Simulation summary

1. amorphous-phase InGaZnO4, Ga atom (bonded to 4 O; 2.27 Å from the defect) at interstitial H (charge -1; as a hydroxyl; nearest metals Ga at 2.3 Å, Ga at 2.4 Å, Ga at 2.7 Å, Zn at 2.7 Å and Zn at 2.7 Å): HSE06 on r2SCAN geometries (remark: such values missed their lab check; a learned potential made the glass; the structure isn't a minimum in HSE06; it may ionize in a larger cell; metals trap two of the electrons, and in HSE06 such forms are almost never as stable as charge +1; includes a lasting rearrangement of the glass) C_Q (e²qQ/h) of ⁷¹Ga -11.1 MHz